First-principles data

formula  space group  functional  V/N [A^3/atom]
NbMo₂Ru  Ama2, orthorhombic  r²SCAN  15.8